Q: What does RPBE give for a pseudomorphic Au film on Ir(110) (remark: the same calculation in r2SCAN+rVV10 missed its lab check on wetting)?
A: The wetting energy per atom for monolayer 1 (relative to unstrained bulk metal, negative if wetting is favorable) is -0.60 eV, the layer 2 addition energy per atom, relative to the equilibrium bulk metal is 0.00 eV, the layer 3 addition energy per atom, relative to the equilibrium bulk metal is 0.00 eV, the Δγ = (EML/sub − E_sub − N E_bulk)/A is -0.90 J/m2, the binding energy per atom of the first monolayer relative to free atoms (positive = bound) is 3.06 eV and the energy per atom to bury the first monolayer beneath the top substrate layer is 1.78 eV.

Q: What does a collision-limit estimate on PBE0-D3(BJ) give for the gas-phase reaction HfEt(OMe)3 → Hf(OMe)3 + Et (remark: not checked against measurements)?
A: The log10 of the upper limit to the high-pressure-limit rate constant (s⁻¹) at 200 °C is -10.3, the log10 of the upper limit to the high-pressure-limit rate constant (s⁻¹) at 300 °C is -4.8 and the log10 of the upper limit to the high-pressure-limit rate constant (s⁻¹) at 400 °C is -0.9.